Computed values

tetragonal MgGeSi2N4 [I-4] was studied in PET-OMat-S (machine-learned potential), where its lowest optical phonon frequency at Γ (imaginary shown as negative) equals 96.04 1/cm.